First-principles data

Co$_{6}$PtGe$_{4}$ [P3m1] (+3% biaxial strain in the (0001) plane) was studied in DFT (r2SCAN) (remark: doubtful: this method may have relaxed the cell to another structure than the given one), where its magnetic moment equals 0.74 μB/atom.
Within DFT (r2SCAN), Co$_{2}$Pt$_{3}$Ni$_{2}$ [I4mm] (+2.4% uniaxial strain along [110]) is found to have a magnetic moment of 0.93 μB/atom.